DFT results

| Formula | Space group | Theory | Remark | Result | expt. |
|---|---|---|---|---|---|
| orthorhombic Rb2CuCl2F2 | Immm, no. 71 | r2SCAN | - | nearest neighbours (Cu–F) 2.02 Å; nearest neighbours (Cu–Cl) 2.26 Å; nearest neighbours (Rb–F) 2.75 Å | - |
| Cs2OsCl6 | I4/mmm | r²SCAN+rVV10 | - | energy above hull 0.0 meV/atom; cohesive energy 3.56 eV/atom; density 4.27 g/cm³; formation energy with spin-orbit coupling -1.567 eV/atom | Cs2OsCl6 (cubic, Fm-3m): density = 4.24 g/cm³ |
| MgAl2VO6 | P1 | r²SCAN+U shifted to the HSE06 gap | - | refractive index at long wavelengths 1.94; electronic permittivity 3.76; refractive index at 589 nm 1.99; birefringence at long wavelengths 0.110; birefringence at 589 nm 0.124; Abbe number 24 | - |
| monoclinic SrBO2(OH) | P21/c, no. 14 | r²SCAN shifted to the HSE06 gap | - | onset of direct absorption at 1 per μm 6.88 eV; calculated onset above band gap 0.66 eV; onset of direct absorption at 10 per μm 7.78 eV; direct absorption at 589 nm 0.00 per μm; efficiency of an ideal solar cell 0.5 μm thick by direct absorption 0.0 % | - |
| LaSn2Ge | P4/mmm | r2SCAN | - | colour CIELAB (L*) 86; colour CIELAB (a*) 0.00; colour CIELAB (b*) 1; colour CIELAB (C*) 1 | - |
| tetragonal ordered CaIn0.2Ga0.8 | P4/mmm, no. 123 | r2SCAN | - | volume 25.1 Å³ per atom | - |
| trigonal FrAlCr2O8 | P-3m1, no. 164 | r²SCAN+U | - | field gradient Vzz (Cr) 0.26 ×10²¹ V/m²; field gradient's asymmetry (Cr) 0.00; quadrupole coupling size (Cr) 0.954 MHz; highest NQR line (Cr) 0.477 MHz | - |
| monoclinic Nb3Sb(PO4)6 | Pc, no. 7 | r²SCAN shifted to the HSE06 gap | - | onset of direct absorption at 1 per μm 2.96 eV; calculated onset above band gap 0.05 eV; onset of direct absorption at 10 per μm 3.44 eV; direct absorption at 589 nm 0.00 per μm; efficiency of an ideal solar cell 0.5 μm thick by direct absorption 4.7 % | - |
| tetragonal Rb3TaCl7 | P4/mbm, no. 127 | r²SCAN+rVV10 | - | other spins edge below the valence band top 2.55 eV; other spins edge above the conduction band bottom 0.40 eV | - |
| cubic YRuZn4 | F-43m, no. 216 | r2SCAN | - | nearest neighbours (Zn–Zn) 2.50 Å; nearest neighbours (Ru–Zn) 2.97 Å; nearest neighbours (Y–Zn) 2.98 Å | - |
| tetragonal Hf2TiZn3 | P4/mmm, no. 123 | r2SCAN | metallic, and in good metals electrons carry most of the heat | bulk over shear modulus 2.25; longitudinal sound speed 4.49 km/s; transverse sound speed 2.37 km/s; mean sound speed 2.65 km/s; Debye temperature 308 K; minimum lattice thermal conductivity 0.78 W/(m K) | - |
| hexagonal Mn6Ga5 | P63/mmc, no. 194 | r2SCAN | - | energy of formation -0.19 eV per atom | - |
| triclinic NiCrO3 | P-1, no. 2 | r²SCAN+U | - | volume 9.6 Å³ per atom | - |
| rhombohedral CsCl3 | R-3m, no. 166 | HSE06 | - | calculated least direct gap 3.95 eV; calculated band gap with spin-orbit coupling 3.81 eV | - |
| tetragonal Sc2TaIr9 | P4/mmm, no. 123 | r2SCAN | - | states at the Fermi level per eV per atom of its element (Sc 3d) 0.56; states at the Fermi level per eV per atom of its element (Ta 5d) 0.52; states at the Fermi level per eV per atom of its element (Ir 5d) 0.82 | - |
| tetragonal Fr2CrF5 | P4/mmm, no. 123 | r²SCAN+U | - | electrons per atom (filled shells, Cr 3d) 3.9; band centre from the valence band top (filled shells, Cr 3d) -2.14 eV; electrons per atom (filled shells, F 2p) 5.7; band centre from the valence band top (filled shells, F 2p) -3.34 eV | - |